Calculated properties

Q: What does rev-vdW-DF2//r2SCAN+rVV10 give for the etch step *Ga + *OH + HI(g) → *Ga-I + H2O(g) (HI turning OH into H2O) on β-Ga2O3(010) covered by 5.8 terminal OH and 5.8 bridging OH groups per nm² (periodic slab with a lateral area of 1.37 nm²) (remark: not checked against measurements; a barrierless path may exist; a higher saddle may lie on the way; the saddle covers only a later part of the step; the saddle covers only part of the step)?
A: The ΔE‡_rev (adsorbed products → TS) is 0.40 eV.

Task: estimate the HISS result for a Si dangling bond (backed by three Si, a centre of the Pb family) near the interface of Si4O5N2 on a Si(001) substrate (0.9 Å into the Si from interface 1, total charge -1, reaction: Si-H → bare Si + H in a nearby bond) (remark: one path at one site in one model; an end point may not be fully relaxed; more than one step, with one saddle converged; the path dips below its end; the products have a lower arrangement; the same calculation in HSE06 missed its lab check).
Answer: reverse barrier 0.39 eV

Q: What does rev-vdW-DF2//r2SCAN+rVV10 give for the ligand transfer F* + SiCl4 → Cl* + SiFCl3, which hands Cl to a top Hf atom (originally bonded to 6 F; already with 2 Cl in place of as many F) on HfF4(100) facet (lateral cell area of 1.52 nm²) (remark: r2SCAN+rVV10 missed its lab check on barriers; other bonds change too)?
A: The barrier for the reverse step, starting from the adsorbed products is 1.34 eV.

Task: estimate the r2SCAN+rVV10 result for the reaction O-H* + BCl3 → O-BCl2* + HCl (first ligand exchange) on chlorinated α-Al2O3(0001), 5.1 Cl (terminal) and 5.1 OH (bridging) per square nanometre (periodic cell with a 1.37 nm² cross section) (remark: this method missed its lab check on barriers; other bonds change too).
Answer: ΔE‡_rev (adsorbed products → TS) 0.85 eV

Q: What does HISS give for a dangling bond on an In atom bonded to two P and one O, close to the interface of In-terminated InP(001) with Al2O3 (0.4 Å into the InP from interface 2, the lower cation-terminated (001) face of InP against Al2O3, total charge +1, reaction: In-H + H on an anion → bare In + H2) (remark: one path at one site in one model; the atom ends bonded to another, not bare; not checked against measurements)?
A: The reverse barrier is 0.38 eV and the ΔE_rxn is 0.47 eV.

Task: estimate the RPBE result for a Si dangling bond backed by two Si and one Ge near the SiO2/Si0.75Ge0.25(110) interface, with the Si0.75Ge0.25 strained to Si (0.8 Å into the Si0.75Ge0.25 from interface 2, total charge 0, reaction: Si-H → bare Si + H in a nearby bond) (remark: one path at one site in one model; the climb out of an intermediate well exceeds this barrier; more than one step, with one saddle converged; the products have a lower arrangement; the same calculation in HSE06 missed its lab check).
Answer: reverse barrier 0.52 eV

Task: estimate the r2SCAN+rVV10 result for the etch step *Ta + *OH + HF(g) + NH3(g) → *Ta-F + H2O(g) + NH3(g) (HF turning OH into H2O, with NH3 as the proton's relay) on amorphous Ta2O5 slab terminated with OH at an areal density of 4.7 nm⁻² (at a site with one Ta that starts bonded to O at 1.88, O at 1.89, O at 1.90, O at 1.91 and O at 2.05 Å, 1.27 nm² cell) (remark: not checked against measurements; a higher saddle may lie on the way; one patch of a glass that a learned potential made; the saddle covers only a later part of the step; the saddle covers only part of the step; the surface is metastable, as it has a lower form).
Answer: ΔE‡_rev (adsorbed products → TS) 0.05 eV

Q: What does DFT (r2SCAN) give for V_O defect in the interface region of HfO2 on Si(001) (2.7 Å into the amorphous HfO2 from interface 1, the upper (001) face of Si against HfO2, total charge 0, reaction: the O vacancy + H2 → 2 H on its cations) (remark: one path at one site in one model; the H2 is bound to the site; a doubtful saddle; no saddle lies above both ends; not checked against measurements)?
A: The reverse barrier is 2.09 eV.

Task: estimate the HSE06-D3(BJ)//r2SCAN+rVV10 with a ωB97M-V cluster correction result for the reaction In-O-H* + GaMe3 → In-O-GaMe2* + CH4 (next cycle's ligand exchange; following O-H* + InMe3 → O-InMe2* + CH4 and then O-InMe2* + H2O → O-InMe(OH)* + CH4 and then O-InMe(OH)* + H2O → O-In(OH)2* + CH4; the grafted In is bonded to one O and one OH of the surface) on low-cristobalite SiO2(101) carrying 4.9 single (Q³) SiOH groups per 100 Å² (periodic cell with a 1.63 nm² cross section) (remark: r2SCAN+rVV10 missed its lab check on barriers; a barrierless path may exist; a higher saddle may lie on the way; the saddle covers only a later part of the step; the saddle covers only part of the step; the starting surface has a lower form).
Answer: ΔE‡_rev (adsorbed products → TS) 1.22 eV

Task: estimate the rev-vdW-DF2//r2SCAN+rVV10 result for the ligand transfer F* + SiF2Cl2 → Cl* + SiF3Cl, which hands Cl to a top La atom (originally bonded to 9 F) on LaF3(0001) facet (lateral cell area of 1.33 nm²) (remark: r2SCAN+rVV10 missed its lab check on barriers; a higher saddle may lie on the way; other bonds change too; the saddle covers only part of the step).
Answer: barrier for the reverse step, starting from the adsorbed products 0.75 eV

Q: What does hybrid DFT (HSE06) give for an O vacancy near the interface of amorphous SiO2 on amorphous InGaZnO4 (0.8 Å into the amorphous InGaZnO4 from interface 1, total charge +2, reaction: among the atoms of H in the O vacancy + H on a nearby anion, a step that breaks Zn-O, Zn-O, O-H and Si-H and forms Ga-O, Zn-O, Zn-O, O-H and Si-H) (remark: one path at one site in one model; a more direct path may be much lower; may include a change elsewhere in the stack; only one step of a longer route, starting from an intermediate; not checked against measurements)?
A: The reverse barrier is 0.95 eV.

Task: estimate the DFT (r2SCAN) result for a Si DB backed by three O atoms near the Si(110)/SiO2 interface (4.3 Å into the amorphous SiO2 from interface 2, total charge 0, reaction: Si-H + HCl → Si-Cl + H2) (remark: one path at one site in one model; not checked against measurements).
Answer: reverse barrier 2.51 eV

Task: estimate the RPBE//r2SCAN+rVV10 result for the reaction Al (adatom) + Ga (top layer) → Al (top layer) + Ga (adatom) (an adatom's exchange into the top layer) on clean GaAs(110) (1.35 nm² cell) (remark: not checked against measurements).
Answer: reverse barrier (largest rise from a minimum to a saddle) 1.46 eV

Q: What does r2SCAN+rVV10 give for the reaction Hf(NEtMe)4 → Hf(NEtMe)3* + NEtMe* (dissociative adsorption) on bare wurtzite ZnO(10-10) (1.34 nm² cell) (remark: this method missed its lab check on barriers; a higher saddle may lie on the way; a lower path may exist; crowded by its periodic images; other bonds change too; the saddle covers only a later part of the step; the saddle covers only part of the step)?
A: The reverse barrier from an intermediate is 0.49 eV.

Task: estimate the hybrid DFT (HSE06) result for a Si dangling bond (backed by two Si and one O) near the interface of HfO2/SiO2 on Si(001) (0.6 Å into the Si from interface 1, the upper (001) face of Si against SiO2, total charge +1, reaction: Si-H → bare Si + H in a nearby bond) (remark: one path at one site in one model; the products have a lower arrangement; this method missed its lab check).
Answer: reverse barrier 0.57 eV

Task: estimate the HISS result for an undercoordinated O with one Al neighbor near the interface of amorphous Al2O3 on monolayer MoS2 (0.9 Å into the amorphous Al2O3 from interface 2, total charge 0, reaction: O-H → bare O + H on a nearby anion) (remark: one path at one site in one model; the atom ends bonded to another, not bare; a route with other bond changes is lower; not checked against measurements).
Answer: reverse barrier 0.28 eV

Q: What does r2SCAN+rVV10 give for the reaction SiH2Cl2(g) → SiH2Cl* + Cl* (dissociative adsorption; SiH2Cl goes to the Ge atom and Cl to the B atom) at the two atoms of one dimer (bare Ge and bare B) on otherwise H-passivated Ge(001)-2×1 surface (2.56 nm² slab cell) (remark: this method missed its lab check on barriers; its electronic state is in doubt)?
A: The reverse barrier is 1.27 eV.

Q: What does r2SCAN+rVV10 give for the reaction PH3(g) → PH2* + H* (dissociative adsorption) at two atoms of one trimer (bare As and bare As) on clean (111)B surface of InAs with 2×2 reconstruction (1.92 nm² slab cell) (remark: this method missed its lab check on barriers; other bonds change too)?
A: The reverse barrier is 0.64 eV.

Task: estimate the HSE06-D3(BJ)//r2SCAN+rVV10 result for the etch step *ZnBr + HBr(g) → *ZnBr-Br + H (on 1 S), where Br is shared with Zn (HBr splitting its H-Br bond; once the site has reacted with 1 HBr) on bare zinc-blende ZnS(110) (lateral cell area of 1.22 nm²) (remark: not checked against measurements; a higher saddle may lie on the way; the saddle covers only a later part of the step; the saddle covers only part of the step).
Answer: reverse barrier 0.14 eV

Q: What does HISS give for an As dangling bond (back-bonded to two Ga and one In) near the Al2O3/In0.5Ga0.5As(110) interface (1.0 Å into the In0.5Ga0.5As from interface 1, the upper (110) face of In0.5Ga0.5As against Al2O3, total charge 0, reaction: among the atoms of As• + HF, a step that breaks As-H and forms As-H) (remark: one path at one site in one model; a more direct path may be much lower; not checked against measurements)?
A: The reverse barrier is 2.42 eV.

Q: What does HSE06-D3(BJ)//r2SCAN+rVV10 with a ωB97M-V cluster correction give for the etch step (*Si)3SiBr + Cl(g) → Si-Cl-Si, with the radical bridging the two atoms whose bond has parted (Cl• breaking the Si-Si back bond) on mono-Br-terminated Si(111), one Br per top-layer Si (lateral cell area of 1.15 nm²) (remark: r2SCAN+rVV10 missed its lab check on barriers; a higher saddle may lie on the way; a lower path may exist; any barrier to the etchant's arrival is left out; semilocal DFT tends to lower or remove radicals' barriers; the saddle covers only a later part of the step; the saddle covers only part of the step)?
A: The reverse barrier from an intermediate is 0.26 eV.

Q: What does rev-vdW-DF2//r2SCAN+rVV10 give for the etch step (*N)2(*NH)SiF + HF(g) + H2O(g) → (*N)(*NH)SiF2 + *NH + H2O(g) (HF breaking the Si-N back bond (to *N), with H2O as the proton's relay) on β-Si3N4(0001) with 6.0 NH2 and 6.0 NH per nm² (1.50 nm² cell) (remark: r2SCAN+rVV10 missed its lab check on barriers; a barrierless path may exist; a higher saddle may lie on the way; the saddle covers only a later part of the step; the saddle covers only part of the step)?
A: The barrier for the reverse step, starting from the adsorbed products is 0.18 eV.

Task: estimate the r2SCAN+rVV10 result for the reaction O-Zr(NEt2)3* + H2O → O-Zr(NEt2)2(OH)* + HNEt2 (co-reactant's ligand exchange; following O-H* + Zr(NEt2)4 → O-Zr(NEt2)3* + HNEt2; the grafted Zr is bonded to two O of the surface) on hydroxylated monoclinic ZrO2 (-111) with a bridging OH density of 4.5 nm⁻² (periodic cell with a 1.33 nm² cross section) (remark: this method missed its lab check on barriers; other bonds change too; the barrier may be largely the molecule's release from another site).
Answer: ΔE‡_rev (adsorbed products → TS) 0.97 eV

Q: What does r2SCAN+rVV10 give for the etch step (*Ge)GeBr3 + HBr(g) → *GeH + GeBr4(g) (HBr breaking the last Ge-Ge back bond; once the site has reacted with 2 Br2) on dimerized Ge(100)-(2×1) with one terminal Ge-Br bond per dimer atom (periodic slab with a lateral area of 1.28 nm²) (remark: this method missed its lab check on barriers; a barrierless path may exist; a higher saddle may lie on the way; includes the strain of a crowded layer; may include the relief of strain in an etched pit; other bonds change too; the saddle covers only a later part of the step; the saddle covers only part of the step)?
A: The ΔE‡_rev (adsorbed products → TS) is 2.21 eV.

Q: What does HSE06-D3(BJ)//r2SCAN+rVV10 with a ωB97M-V cluster correction give for the etch step (*Si)Ge(OH)3 + H2O(g) → *SiH + Ge(OH)4(g) (H2O breaking the last Ge-Si back bond; once the site has reacted with 2 H2O) on dimerized Si0.5Ge0.5(100)-(2×1) with all dimer atoms singly capped by hydrogen (reaction site: Ge, initial bonds to O: 1.78, 1.79 and 1.80 Å, to Si: 2.39 Å, bond broken: 2.39 Å, cell area: 1.22 nm²) (remark: r2SCAN+rVV10 missed its lab check on barriers; a lower path may exist; may include the relief of strain in an etched pit; one random arrangement of the alloy)?
A: The ΔE‡_rev (adsorbed products → TS) is 2.17 eV.

Task: estimate the r2SCAN+rVV10 result for the etch step *TiCl2 + HF(g) → *TiCl2-F + H (on 1 O), where F is shared with Ti (HF splitting its H-F bond) on chlorinated rutile TiO2(110) (2.6 terminal Cl/nm², 2.6 bridging Cl/nm²) (initial bond lengths of one Ti at the site: Ti–O 1.83, 1.84, 1.96, 2.01 Å and Ti–Cl 2.47, 2.50 Å, 1.15 nm² cell) (remark: not checked against measurements; a higher saddle may lie on the way; includes the strain of a crowded layer; other bonds change too; sensitive to the slab's thickness; the product isn't quite the equation's; the saddle covers only a later part of the step; the saddle covers only part of the step).
Answer: reverse barrier 1.22 eV

Q: What does LC-ωPBE give for a C dangling bond back-bonded to three Si atoms near the interface of SiO2 on the polar faces of 4H-SiC (model 2) (0.8 Å into the 4H-SiC from interface 2, the C face, (000-1), of 4H-SiC against SiO2, total charge 0, reaction: C• + H2 → C-H + H) (remark: one path at one site in one model; the same calculation in HSE06 missed its lab check)?
A: The reverse barrier is 0.41 eV.

Q: What does hybrid DFT (HSE06) give for •Si≡(Ge,O,Si) dangling bond near the interface of the HfO2/SiO2/Si0.5Ge0.5(001) stack with the Si0.5Ge0.5 strained to Si (0.4 Å into the Si0.5Ge0.5 from interface 4, the lower (001) face of Si0.5Ge0.5 against SiO2, total charge 0, reaction: among the atoms of Si• + HF, a step that breaks Hf-F and forms Si-F) (remark: one path at one site in one model; a more direct path may be much lower; the products have a lower arrangement; not checked against measurements)?
A: The reverse barrier is 0.78 eV.

Task: estimate the RPBE//r2SCAN+rVV10 result for the etch step (*NH)2(*O)Si(OH) + HCl(g) → (*NH)2SiCl(OH) + *OH (HCl breaking the Si-O back bond) on amorphous Si2N2O with 1.7 × 10¹⁴ NH2/cm², 3.4 × 10¹⁴ OH/cm² and 3.4 × 10¹⁴ NH/cm² (at the Si atom initially bonded to two O (1.62, 1.66 Å) and two N (1.70, 1.73 Å), 1.66 Å bond cleaved, 1.18 nm² surface cell) (remark: r2SCAN+rVV10 missed its lab check on barriers; a higher saddle may lie on the way; its edge-sharing tetrahedra may be unusually reactive; one patch of a glass that a learned potential made; one site of one small amorphous model; the saddle covers only a later part of the step; the saddle covers only part of the step; the surface is metastable, as it has a lower form).
Answer: reverse barrier 1.20 eV

Q: What does HISS give for near-interfacial V_O in Si0.75Ge0.25(001)/SiO2/HfO2 (Si0.75Ge0.25 pseudomorphic to Si) (2.6 Å into the amorphous SiO2 from interface 1, the upper (001) face of Si0.75Ge0.25 against SiO2, total charge 0, reaction: among the atoms of Si-Si + HF, a step that breaks F-H and forms Hf-O, O-Hf, Si-H and Si-F) (remark: one path at one site in one model; a more direct path may be much lower; not checked against measurements)?
A: The reverse barrier is 4.92 eV.

Q: What does DFT (r2SCAN) give for a Si dangling bond with three Si back-bonds in the near-interface region of Si(001) covered by Al2O3 (0.9 Å into the Si from interface 1, the upper (001) face of Si against Al2O3, total charge 0, reaction: Si-H + NH3 → Si-NH2 + H2) (remark: one path at one site in one model; an end point may not be fully relaxed; more than one step, with one saddle converged; not checked against measurements)?
A: The reverse barrier is 1.51 eV.

Task: estimate the r2SCAN+rVV10 result for the etch step *Ta + *Br → TaBr(g) (the Ta is an adatom, and takes Br from the terrace) on Ta(110) with 0.8 Br per nm² on its terrace (1.23 nm² cell) (remark: not checked against measurements; a higher saddle may lie on the way; the product is barely a minimum).
Answer: barrier for the reverse step, starting from the adsorbed products 0.01 eV